Computed values

At the r²SCAN level, CeSnOS2 in P4/nmm shows a Ce 5d orbital occupancy per atom of 1.3, an occupied Ce 5d band centre relative to E_F of -4.29 eV, a Ce 4f orbital occupancy per atom of 1.0, an occupied Ce 4f band centre relative to E_F of -1.19 eV, a Sn 5s orbital occupancy per atom of 1.7 and an occupied Sn 5s band centre relative to E_F of -6.16 eV. According to r²SCAN, LiTiO(PO4) in Pnma has a h⁺ polaron eff. mass of 10 m₀. According to r2SCAN with spin–orbit coupling, Y2Ni9In in Cmmm has an anisotropy constant K of 0.14 MJ/m³ and a magnetocrystalline anisotropy energy of 0.048 meV per magnetic atom. According to r2SCAN+rVV10, C12H10Cl2HgN2O4 in P-1 has an electric field gradient V_zz at Hg of 9.89 ×10²¹ V/m² and a quadrupole asymmetry parameter for mercury of 0.75. According to r2SCAN with spin–orbit coupling, ScCo2Sn in P63/mmc has an anisotropy constant K of 0.13 MJ/m³ and a magnetocrystalline anisotropy energy of 0.026 meV per magnetic atom. At the DD-RSH-CAM level, the point defect V_{O} in hafnium titanate in I-4m2 (Wyck. 4e, frac. coords [0, 0, 0.21]) (remark: further charges may be stable; By its imaginary polar vibration the perfect crystal would distort at 0 K, and these numbers are for the undistorted form) shows a trap depth E_c − E_t (+2/+1) of 0.95 eV. At the r2SCAN with HSE06 band edges level, the point defect Ca_{Mg} in CaMg3SiN4 in I41/a (Wyckoff site 16f, x = 0.01, y = 0.38, z = 0.32, optimal growth conditions for forming this defect) shows a defect formation energy of the +1 charge state for E_F at the valence band edge of 0.19 eV and a defect formation energy of the 0 charge state for E_F at the valence band edge of 0.64 eV. According to r2SCAN with spin–orbit coupling, NiGaS2 in P-4m2 has an anisotropy constant K of 0.55 MJ/m³ and a magnetocrystalline anisotropy energy of 0.25 meV per magnetic atom. According to r²SCAN, RbAuH2 in I4/mcm has an electric field gradient V_zz at Au of -96.2 ×10²¹ V/m² and a quadrupole asymmetry parameter for gold of 0.05. According to r²SCAN, MgHgS2 in Pna21 has a magnitude of the Hg quadrupole coupling constant of 9.67 MHz and a max. NQR freq. (Hg) of 5.49 MHz. According to r2SCAN+rVV10 with HSE06 band edges, the point defect Sm_{Cd} in Cd7ZnTe8 in F-43m (Wyckoff position 24g (0.0, 0.25, 0.25), chemical potential limit giving the lowest defect formation energy) (remark: further charges may be stable) has a defect formation energy of the -1 charge state for E_F at the valence band edge of 3.95 eV. At the r2SCAN shifted to the HSE06 gap with spin–orbit coupling level, Sr2PbTe3 in Immm shows a direct absorption coefficient at 589 nm of 32 per μm. According to r2SCAN+rVV10, the 197Au Mössbauer parameters of Ba3Au2 in R-3m has a gold quadrupole splitting Δ of 0.14 mm/s, an electric field gradient V_zz at Au of 1.36 ×10²¹ V/m² and a quadrupole asymmetry parameter for gold of 0.00. According to r²SCAN, SrTi2Ir2 in I4/mmm has an electric field gradient V_zz at Ir of -34.5 ×10²¹ V/m², a quadrupole asymmetry parameter for iridium of 0.00, a magnitude of the Ir quadrupole coupling constant of 681 MHz and a max. NQR freq. (Ir) of 341 MHz. According to r²SCAN, CrNiIr2 in Pmmm has an electric field gradient V_zz at Ir of 8.11 ×10²¹ V/m², a quadrupole asymmetry parameter for iridium of 0.01, a magnitude of the Ir quadrupole coupling constant of 160 MHz and a max. NQR freq. (Ir) of 80.0 MHz. At the r2SCAN with spin–orbit coupling level, Fe10Al6B in P-31m shows an anisotropy constant K of -0.072 MJ/m³ and a magnetocrystalline anisotropy energy of -0.0094 meV per magnetic atom.